Calculated properties

According to PBEsol, Mg at the Pb position (Mg_{Pb}) in BPbSc₃ [R3̄m, No. 166] (sublattice concentration 1/7) has a ΔE_sub of 2.43 eV.